Calculated properties

TiSi2 [Cmcm], Cl trapped at a vacancy of Ti, Cl next to 8 Si | r²SCAN | minimum Cl-Si distance 2.38 Å | d(Cl–V_Ti) with the vacancy at the nearest ideal Ti site 0.82 Å